Ag<sub>2</sub>In<sub>3</sub> (No. 164), same cell size and shape as Pd<sub>2</sub>In<sub>3</sub>
functional: PBEsol
mean nearest-neighbor separation: 2.705 angstrom
Ag-site bond length averaged over the 11 nearest neighbours: 2.880 angstrom

C (Fd-3m), +1.6% uniaxial strain along [001], other dimensions held
functional: PBEsol
mean nearest-neighbor separation: 1.548 angstrom
shortest C–neighbor distance in the first coordination shell: 1.548 angstrom
first-shell C bond distance (max.): 1.548 angstrom

cubic BAs, uniaxial [001] strain of +2.4%, laterally clamped
functional: PBEsol
mean nearest-neighbor separation: 2.082 angstrom
shortest As–neighbor distance in the first coordination shell: 2.082 angstrom
first-shell As bond distance (max.): 2.082 angstrom

Zr<sub>2</sub>HfN<sub>3</sub> (No. 164), same cell size and shape as Zr<sub>2</sub>TiN<sub>3</sub>
functional: PBEsol
mean nearest-neighbor separation: 2.211 angstrom
Hf-site bond length averaged over the 6 nearest neighbours: 2.200 angstrom

Pt2TeS (Fmmm)
functional: PBEsol
mean nearest-neighbor separation: 2.422 angstrom
cell parameter along the b axis: 7.380 angstrom

CdCl<sub>2</sub> (No. 58), same cell size and shape as CaCl<sub>2</sub>
functional: PBEsol
mean nearest-neighbor separation: 2.672 angstrom

MgHgS2 (P-4m2), +2% biaxial strain in the (001) plane, other dimensions held
functional: PBEsol
mean nearest-neighbor separation: 2.507 angstrom
shortest Hg–neighbor distance in the first coordination shell: 2.577 angstrom
first-shell Hg bond distance (max.): 2.577 angstrom

B2NP (P-4m2), -1.5% biaxial strain in the (001) plane, other dimensions held
functional: r²SCAN
mean nearest-neighbor separation: 1.733 angstrom
shortest B–neighbor distance in the first coordination shell: 1.657 angstrom
first-shell B bond distance (max.): 1.873 angstrom

ZrVC<sub>2</sub> (No. 123), same cell size and shape as TiVC<sub>2</sub>
functional: PBEsol
mean nearest-neighbor separation: 2.093 angstrom
Zr-site bond length averaged over the 6 nearest neighbours: 2.102 angstrom

GeSi<sub>3</sub> (No. 115), under biaxial strain of +3.6% in the (110) plane, other dimensions fixed
functional: r²SCAN
mean nearest-neighbor separation: 2.427 angstrom
shortest Ge–neighbor distance in the first coordination shell: 2.452 angstrom
first-shell Ge bond distance (max.): 2.452 angstrom

LuNiSb (No. 216), same cell size and shape as ScNiSb
functional: PBEsol
mean nearest-neighbor separation: 2.614 angstrom
Lu-site bond length averaged over the 4 nearest neighbours: 2.614 angstrom

GeSiC<sub>2</sub> (No. 115), under biaxial strain of +2% in the (100) plane, other dimensions fixed
functional: PBEsol
mean nearest-neighbor separation: 1.935 angstrom
shortest Ge–neighbor distance in the first coordination shell: 1.985 angstrom
first-shell Ge bond distance (max.): 2.000 angstrom

YPb<sub>3</sub> (No. 221), same cell size and shape as YIn<sub>3</sub>
functional: PBEsol
mean nearest-neighbor separation: 3.230 angstrom
Pb-site bond length averaged over the 12 nearest neighbours: 3.230 angstrom

TaAl<sub>3</sub> (No. 139), same cell size and shape as HfAl<sub>3</sub>
functional: PBEsol
mean nearest-neighbor separation: 2.767 angstrom
Ta-site bond length averaged over the 12 nearest neighbours: 2.889 angstrom

Ti<sub>2</sub>In (No. 139), same cell size and shape as Ti<sub>2</sub>Cd
functional: PBEsol
mean nearest-neighbor separation: 2.817 angstrom
In-site bond length averaged over the 12 nearest neighbours: 2.974 angstrom

Nb<sub>2</sub>ZrC<sub>3</sub> (No. 164), same cell size and shape as Hf<sub>2</sub>ZrC<sub>3</sub>
functional: PBEsol
mean nearest-neighbor separation: 2.301 angstrom
Nb-site bond length averaged over the 6 nearest neighbours: 2.291 angstrom